DFT results

Pb3O4 (P42/mbc) by r2SCAN → Pb 6s electron count per atom (filled states) 1.5, centre of gravity of the occupied Pb 6s states with respect to the top of the valence band -6.13 eV, Pb 6p electron count per atom (filled states) 1.0, centre of gravity of the occupied Pb 6p states with respect to the top of the valence band -2.78 eV, O 2p electron count per atom (filled states) 4.9, centre of gravity of the occupied O 2p states with respect to the top of the valence band -2.31 eV
Ti2IrAu (P4/mmm, No. 123) by r2SCAN → Ti 3d electron count per atom (filled states) 2.9, barycentre of the filled part of the Ti 3d band referenced to the Fermi energy -2.13 eV, Ir 5d electron count per atom (filled states) 7.9, barycentre of the filled part of the Ir 5d band referenced to the Fermi energy -3.56 eV, Au 5d electron count per atom (filled states) 9.6, barycentre of the filled part of the Au 5d band referenced to the Fermi energy -5.34 eV
MgCoIr (Imma, No. 74) by r2SCAN → Co 3d electron count per atom (filled states) 7.7, barycentre of the filled part of the Co 3d band referenced to the Fermi energy -2.57 eV, Ir 5d electron count per atom (filled states) 8.3, barycentre of the filled part of the Ir 5d band referenced to the Fermi energy -3.12 eV
Mg3Sn2O7 (Cmc2_1, No. 36) by r2SCAN → Sn 5s electron count per atom (filled states) 0.6, centre of gravity of the occupied Sn 5s states with respect to the top of the valence band -6.14 eV, Sn 5p electron count per atom (filled states) 0.9, centre of gravity of the occupied Sn 5p states with respect to the top of the valence band -3.52 eV, O 2p electron count per atom (filled states) 5.2, centre of gravity of the occupied O 2p states with respect to the top of the valence band -1.78 eV
CuAu2F12 (C2/c, No. 15) by r2SCAN+U → Cu 3d electron count per atom (filled states) 9.0, centre of gravity of the occupied Cu 3d states with respect to the top of the valence band -3.05 eV, Au 5d electron count per atom (filled states) 7.9, centre of gravity of the occupied Au 5d states with respect to the top of the valence band -5.19 eV, F 2p electron count per atom (filled states) 5.5, centre of gravity of the occupied F 2p states with respect to the top of the valence band -2.44 eV
RbSrMoF6 (Imma, No. 74) by r2SCAN+U → Rb 4p electron count per atom (filled states) 6.0, centre of gravity of the occupied Rb 4p states with respect to the top of the valence band -9.41 eV, Mo 4d electron count per atom (filled states) 3.9, centre of gravity of the occupied Mo 4d states with respect to the top of the valence band -2.68 eV, F 2p electron count per atom (filled states) 5.7, centre of gravity of the occupied F 2p states with respect to the top of the valence band -4.06 eV
Hf2Nb4Al3C3 (C2/c, No. 15) by r2SCAN → Hf 5d electron count per atom (filled states) 3.0, barycentre of the filled part of the Hf 5d band referenced to the Fermi energy -2.87 eV, Nb 4d electron count per atom (filled states) 4.1, barycentre of the filled part of the Nb 4d band referenced to the Fermi energy -3.06 eV, Al 3p electron count per atom (filled states) 2.2, barycentre of the filled part of the Al 3p band referenced to the Fermi energy -2.84 eV
Ag4Au3In (C2/m, No. 12) by r2SCAN → In 5p electron count per atom (filled states) 2.5, barycentre of the filled part of the In 5p band referenced to the Fermi energy -3.94 eV
Zn3B7O13Cl (F-43c) by r2SCAN → Zn 3d electron count per atom (filled states) 10, centre of gravity of the occupied Zn 3d states with respect to the top of the valence band -4.03 eV, B 2p electron count per atom (filled states) 1.0, centre of gravity of the occupied B 2p states with respect to the top of the valence band -5.60 eV, O 2p electron count per atom (filled states) 5.0, centre of gravity of the occupied O 2p states with respect to the top of the valence band -3.41 eV
Pd2Pt5Bi (Pbam, No. 55) by r2SCAN → Pd 4d electron count per atom (filled states) 9.3, barycentre of the filled part of the Pd 4d band referenced to the Fermi energy -2.79 eV, Pt 5d electron count per atom (filled states) 9.0, barycentre of the filled part of the Pt 5d band referenced to the Fermi energy -3.00 eV, Bi 6s electron count per atom (filled states) 1.7, barycentre of the filled part of the Bi 6s band referenced to the Fermi energy -11.56 eV
Ca2PdPt3Sn4 (P-4m2, No. 115) by r2SCAN → Pd 4d electron count per atom (filled states) 9.4, barycentre of the filled part of the Pd 4d band referenced to the Fermi energy -3.28 eV, Pt 5d electron count per atom (filled states) 9.1, barycentre of the filled part of the Pt 5d band referenced to the Fermi energy -3.61 eV, Sn 5s electron count per atom (filled states) 1.5, barycentre of the filled part of the Sn 5s band referenced to the Fermi energy -7.86 eV
Rb2PtF4 (P4/mmm, No. 123) by r2SCAN → Rb 4p electron count per atom (filled states) 6.0, centre of gravity of the occupied Rb 4p states with respect to the top of the valence band -9.84 eV, Pt 5d electron count per atom (filled states) 8.3, centre of gravity of the occupied Pt 5d states with respect to the top of the valence band -1.66 eV, F 2p electron count per atom (filled states) 5.7, centre of gravity of the occupied F 2p states with respect to the top of the valence band -4.53 eV
Nb6P2N (C2/m) by r2SCAN → Nb 4d electron count per atom (filled states) 4.1, barycentre of the filled part of the Nb 4d band referenced to the Fermi energy -2.79 eV, P 3p electron count per atom (filled states) 3.5, barycentre of the filled part of the P 3p band referenced to the Fermi energy -5.09 eV, N 2p electron count per atom (filled states) 4.0, barycentre of the filled part of the N 2p band referenced to the Fermi energy -6.21 eV
Ti2Co3Ni3 (Pmmm, No. 47) by r2SCAN → Ti 3d electron count per atom (filled states) 3.0, barycentre of the filled part of the Ti 3d band referenced to the Fermi energy -2.71 eV, Co 3d electron count per atom (filled states) 7.8, barycentre of the filled part of the Co 3d band referenced to the Fermi energy -2.24 eV, Ni 3d electron count per atom (filled states) 8.8, barycentre of the filled part of the Ni 3d band referenced to the Fermi energy -2.32 eV
Ca3Ni6IrB2 (R-3m, No. 166) by r2SCAN → Ni 3d electron count per atom (filled states) 8.9, barycentre of the filled part of the Ni 3d band referenced to the Fermi energy -1.94 eV, Ir 5d electron count per atom (filled states) 8.5, barycentre of the filled part of the Ir 5d band referenced to the Fermi energy -2.17 eV, B 2p electron count per atom (filled states) 2.8, barycentre of the filled part of the B 2p band referenced to the Fermi energy -4.17 eV
MgZrMo (P4/nmm, No. 129) by r2SCAN → Zr 4d electron count per atom (filled states) 3.2, barycentre of the filled part of the Zr 4d band referenced to the Fermi energy -1.76 eV, Mo 4d electron count per atom (filled states) 5.2, barycentre of the filled part of the Mo 4d band referenced to the Fermi energy -2.36 eV
La2PtSi2 (C2/m, No. 12) by r2SCAN → Si 3p electron count per atom (filled states) 2.8, barycentre of the filled part of the Si 3p band referenced to the Fermi energy -2.72 eV
Ca2LaBi5 (I4/mmm, No. 139) by r2SCAN+rVV10 → La 5d electron count per atom (filled states) 2.1, La 4f electron count per atom (filled states) 0.2, barycentre of the filled part of the La 4f band referenced to the Fermi energy -1.13 eV, Bi 6s electron count per atom (filled states) 1.8, barycentre of the filled part of the Bi 6s band referenced to the Fermi energy -10.71 eV, Bi 6p electron count per atom (filled states) 3.6
BiCdPuO6 (P-31c) by r2SCAN+U → Pu 6d electron count per atom (filled states) 1.6, centre of gravity of the occupied Pu 6d states with respect to the top of the valence band -3.69 eV, Pu 5f electron count per atom (filled states) 4.7, centre of gravity of the occupied Pu 5f states with respect to the top of the valence band -2.02 eV, O 2p electron count per atom (filled states) 4.7, centre of gravity of the occupied O 2p states with respect to the top of the valence band -2.37 eV
Mn5SiC (Cmcm, No. 63) by r2SCAN → Mn 3d electron count per atom (filled states) 5.8, barycentre of the filled part of the Mn 3d band referenced to the Fermi energy -2.75 eV, Si 3p electron count per atom (filled states) 3.3, barycentre of the filled part of the Si 3p band referenced to the Fermi energy -4.48 eV, C 2p electron count per atom (filled states) 3.5, barycentre of the filled part of the C 2p band referenced to the Fermi energy -5.20 eV
V7Al (R-3m, No. 166) by r2SCAN → V 3d electron count per atom (filled states) 4.0, barycentre of the filled part of the V 3d band referenced to the Fermi energy -1.49 eV, Al 3p electron count per atom (filled states) 2.7, barycentre of the filled part of the Al 3p band referenced to the Fermi energy -2.92 eV
TaPt12Sn3 (P4/mmm) by r2SCAN → Sn 5p electron count per atom (filled states) 2.5, barycentre of the filled part of the Sn 5p band referenced to the Fermi energy -5.67 eV
CdGa2Te2Se2 (C2, No. 5) by r2SCAN+rVV10 → Cd 4d electron count per atom (filled states) 10, centre of gravity of the occupied Cd 4d states with respect to the top of the valence band -8.32 eV, Ga 4s electron count per atom (filled states) 1.1, centre of gravity of the occupied Ga 4s states with respect to the top of the valence band -7.02 eV, Ga 4p electron count per atom (filled states) 1.8, Te 5s electron count per atom (filled states) 1.7
LiGe2MoO6 (C2/c, No. 15) by r2SCAN+U → O 2p electron count per atom (filled states) 5.0, centre of gravity of the occupied O 2p states with respect to the top of the valence band -3.85 eV
Y2Co3ZnGe4 (P-4m2, No. 115) by r2SCAN → Y 4d electron count per atom (filled states) 2.2, barycentre of the filled part of the Y 4d band referenced to the Fermi energy -2.80 eV, Co 3d electron count per atom (filled states) 8.0, barycentre of the filled part of the Co 3d band referenced to the Fermi energy -1.73 eV, Zn 3d electron count per atom (filled states) 9.9, barycentre of the filled part of the Zn 3d band referenced to the Fermi energy -7.79 eV
Ba2Au4ZnSi3 (P-4m2, No. 115) by r2SCAN → Si 3p electron count per atom (filled states) 3.4, barycentre of the filled part of the Si 3p band referenced to the Fermi energy -3.05 eV
La2MgPd4Ge3 (P-4m2, No. 115) by r2SCAN → La 5d electron count per atom (filled states) 2.1, barycentre of the filled part of the La 5d band referenced to the Fermi energy -2.35 eV, La 4f electron count per atom (filled states) 0.2, barycentre of the filled part of the La 4f band referenced to the Fermi energy -1.94 eV, Pd 4d electron count per atom (filled states) 9.3, barycentre of the filled part of the Pd 4d band referenced to the Fermi energy -3.52 eV
C14H7Cl2FN2O3 (P-1, No. 2) by r2SCAN+rVV10 → C 2p electron count per atom (filled states) 2.5, centre of gravity of the occupied C 2p states with respect to the top of the valence band -5.58 eV, H 1s electron count per atom (filled states) 0.7, centre of gravity of the occupied H 1s states with respect to the top of the valence band -6.07 eV, O 2p electron count per atom (filled states) 4.5, centre of gravity of the occupied O 2p states with respect to the top of the valence band -4.01 eV
Ag6AlSn (P4/mmm, No. 123) by r2SCAN → Ag 4d electron count per atom (filled states) 9.8, barycentre of the filled part of the Ag 4d band referenced to the Fermi energy -5.15 eV, Al 3p electron count per atom (filled states) 2.6, barycentre of the filled part of the Al 3p band referenced to the Fermi energy -3.49 eV, Sn 5s electron count per atom (filled states) 1.7, barycentre of the filled part of the Sn 5s band referenced to the Fermi energy -7.45 eV
Nb2VW8 (C2/m, No. 12) by r2SCAN → Nb 4d electron count per atom (filled states) 4.3, barycentre of the filled part of the Nb 4d band referenced to the Fermi energy -2.35 eV, V 3d electron count per atom (filled states) 3.9, barycentre of the filled part of the V 3d band referenced to the Fermi energy -1.78 eV, W 5d electron count per atom (filled states) 4.9, barycentre of the filled part of the W 5d band referenced to the Fermi energy -2.68 eV
HfNiRuZn (Pmmm) by r2SCAN → Hf 5d electron count per atom (filled states) 3.2, barycentre of the filled part of the Hf 5d band referenced to the Fermi energy -3.26 eV, Ni 3d electron count per atom (filled states) 8.9, barycentre of the filled part of the Ni 3d band referenced to the Fermi energy -2.21 eV, Ru 4d electron count per atom (filled states) 7.6, barycentre of the filled part of the Ru 4d band referenced to the Fermi energy -2.61 eV
Y2Ni4ZnGa3 (P-4m2, No. 115) by r2SCAN → Ga 4s electron count per atom (filled states) 1.3, barycentre of the filled part of the Ga 4s band referenced to the Fermi energy -6.94 eV, Ga 4p electron count per atom (filled states) 2.6, barycentre of the filled part of the Ga 4p band referenced to the Fermi energy -2.91 eV